Simulation summary

DFT (PBEsol) run on ZrMnCu₂ [P4mm] finished: enthalpy of formation = 0.09 eV per atom